Computed values

- hexagonal Cu1 La3 S7 Si1 (P6_3): DFT-r2SCAN E_form -1.9 eV atom⁻¹
- monoclinic As1 C2 P1 Ti1 V3 (Cm): PET-OMat-S (machine-learned potential) E_form -0.7 eV atom⁻¹
- tetragonal Al1 Ba1 Ga1 S4 (P4/nbm): DFT-PBEsol E_form -1.4 eV atom⁻¹
- V2Sn (I4/mmm): DFT-HSE06 (remark: doubtful: it includes the strain energy of another functional's geometry) E_form -0.1 eV atom⁻¹
- triclinic La2 O9 W2 (P-1): DFT (LDA) (remark: doubtful: it includes the strain energy of another functional's geometry) E_form -3.1 eV atom⁻¹ [measured: formation enthalpy = -3707 kJ/mol, or -2.955 eV/atom]
- trigonal Cd1 I2 (P-3m1), two-dimensional crystal, number of layers: 1: rVV10 E_form -0.8 eV atom⁻¹
- monoclinic Al2 As3 Cd3 Ga1 Se3 (Cm): DFT-PBEsol E_form -0.5 eV atom⁻¹
- orthorhombic ordered Mg0.75Zn0.25O (Cmmm): DFT-PBEsol E_form -2.5 eV atom⁻¹
- MgTiAu4 (P4/mmm): optB86b-vdW (remark: doubtful: it includes the strain energy of another functional's geometry) E_form -0.5 eV atom⁻¹
- tetragonal Co1 Fe8 (I4/mmm): SevenNet-0 (machine-learned potential) E_form 0.0 eV atom⁻¹
- Li2CdSiTeSe3 (Cm): DFT-PBEsol E_form -0.7 eV atom⁻¹
- TiPd7 (I4/mmm): DFT-HSE06 (remark: doubtful: it includes the strain energy of another functional's geometry) E_form -0.5 eV atom⁻¹